Q: What does TASK give for interstitial H near the Al₂O₃/In₀.₅Ga₀.₅As(110) interface (8.0 Å into the In0.5Ga0.5As from interface 2, the lower (110) face of In0.5Ga0.5As against Al2O3, bonded to 1 As at charge +1, bonded to 1 Ga at charge -1) (remark: one site in one model; one charge is only metastable; its depth differs with its charge; the same calculation in HSE06 missed its lab check)?
A: The transition level above valence band of In0.5Ga0.5As (+1/0) is 1.17 eV and the transition level above valence band of In0.5Ga0.5As (0/-1) is -0.02 eV.